Formula & System & Functional & Remark & Interatomic potential energy U(r) at r = 0.15 Å [eV] & Interatomic potential energy U(r) at r = 0.2 Å [eV] & Interatomic potential energy U(r) at r = 0.25 Å [eV] & Interatomic potential energy U(r) at r = 0.3 Å [eV] & Interatomic potential energy U(r) at r = 0.35 Å [eV] & Interatomic potential energy U(r) at r = 0.4 Å [eV] \\
\hline
neutral S atom interacting with a neutral Cl atom in vacuum & lowest electronic state found, relative to the separated-atom limit & scalar-relativistic r²SCAN & not checked against measurements & 9745.0 & 5606.0 & 3533.1 & 2414.4 & 1750.9 & 1246.9 \\